tetragonal FeBi2 in I4/mcm, up-down-up-down spin configuration / DFT (LDA) / density of states within about 0.4 eV of the Fermi energy 1.176 states/eV per atom / maximum spin magnetic moment on a single atom 2.283 μ_B
Ir3Fe3Ni in Cmcm / TM / density of states within about 0.4 eV of the Fermi energy 0.982 states/eV per atom / maximum spin magnetic moment on a single atom 2.536 μ_B
cubic MoO2 in Pa-3 / DFT-HSE06 / density of states within about 0.4 eV of the Fermi energy 0.132 states/eV per atom / spin polarisation near the Fermi level 99.99 % / maximum spin magnetic moment on a single atom 1.931 μ_B
Ca4FeNi2C5 in C2/m, +3% biaxial strain in the (001) plane, other dimensions held / DFT-PBEsol (remark: not the ground state) / density of states within about 0.4 eV of the Fermi energy 0.428 states/eV per atom / spin polarisation near the Fermi level -49.71 % / maximum spin magnetic moment on a single atom 1.921 μ_B / mean biaxial stress (tension positive) 4.655 GPa
Ca4ZnCu5In2 in Amm2 / r2SCAN+D3(BJ) / density of states within about 0.4 eV of the Fermi energy 0.428 states/eV per atom
trigonal CsMnOsO6 in P312 / DFT-PBEsol / density of states within about 0.4 eV of the Fermi energy 0.343 states/eV per atom / spin polarisation near the Fermi level -0.53 % / maximum spin magnetic moment on a single atom 2.191 μ_B
trigonal ordered Sn1.25Si0.75Pb in P3m1 / vdW-DF3-opt2 / density of states within about 0.4 eV of the Fermi energy 0.247 states/eV per atom
NbMoWReSe8 in Pmm2, +0.75% biaxial strain in the (010) plane / HSE12 / density of states within about 0.4 eV of the Fermi energy 0.239 states/eV per atom
orthorhombic PbSn2HgSe4 in Imma, Imma configuration, 46% heteroatomic pairs / HSEsol (remark: doubtful) / density of states within about 0.4 eV of the Fermi energy 0.178 states/eV per atom
monoclinic Ta4ReTe10 in Cm, (001) biaxial strain, ε∥ = +2%, ε⊥ = 0 / r2SCAN+rVV10 / density of states within about 0.4 eV of the Fermi energy 0.477 states/eV per atom / ΔE vs. the undeformed cell 7.182 meV atom⁻¹ / mean biaxial stress (tension positive) 2.072 GPa
rhombohedral Zr3WSe8 in R-3m / DFT (LDA) / density of states within about 0.4 eV of the Fermi energy 0.460 states/eV per atom
TiZrN2 in C2/m, +1.6% uniaxial strain along [010], other dimensions held / DFT-r2SCAN / density of states within about 0.4 eV of the Fermi energy 0.394 states/eV per atom / ΔE vs. the undeformed cell 3.754 meV atom⁻¹ / uniaxial stress (tension positive) 7.116 GPa
trigonal Ti2Si2MoC5 in P3m1, P3m1 configuration, 0% heteroatomic pairs / BLYP / density of states within about 0.4 eV of the Fermi energy 0.408 states/eV per atom
NbMo2SiC4 in P3m1, P3m1 order with 30% unlike pairs / mBEEF / density of states within about 0.4 eV of the Fermi energy 0.504 states/eV per atom
rhombohedral Sr2CaLaNi8 in R3m, under an applied pressure of 8 GPa / DFT-r2SCAN / density of states within about 0.4 eV of the Fermi energy 0.659 states/eV per atom
La4Ni6Pt2SiGe7 in I-42m / SG4 / density of states within about 0.4 eV of the Fermi energy 0.594 states/eV per atom
Sn8Bi2AsP3 in Pm / optB88-vdW / density of states within about 0.4 eV of the Fermi energy 0.386 states/eV per atom
tetragonal Ta2MnPd9 in I4/mmm, under uniaxial strain of +2.4% in the [100] direction / DFT-r2SCAN (remark: not the ground state) / density of states within about 0.4 eV of the Fermi energy 0.492 states/eV per atom / spin polarisation near the Fermi level 7.17 % / maximum spin magnetic moment on a single atom 4.434 μ_B / ΔE vs. the undeformed cell 6.148 meV atom⁻¹ / uniaxial stress (tension positive) 5.139 GPa
Tl2BiO5 in C2/c / SCAN+rVV10 / density of states within about 0.4 eV of the Fermi energy 0.193 states/eV per atom
YB12 in Fm-3m, on the lattice of UB12 / DFT-HSE06 / density of states within about 0.4 eV of the Fermi energy 0.064 states/eV per atom
SnPbGe2 in Pmc21 / DFT-r2SCAN / density of states within about 0.4 eV of the Fermi energy 0.099 states/eV per atom
trigonal IrNiCu9Al in P3m1 / rev-vdW-DF2 / density of states within about 0.4 eV of the Fermi energy 0.510 states/eV per atom
tetragonal ordered Zr0.5Ti0.5Ir2Cu in P4/mmm, under an applied pressure of 2 GPa / SOGGA / density of states within about 0.4 eV of the Fermi energy 0.728 states/eV per atom
triclinic MoSeTe in P1 / rev-vdW-DF2 / density of states within about 0.4 eV of the Fermi energy 0.331 states/eV per atom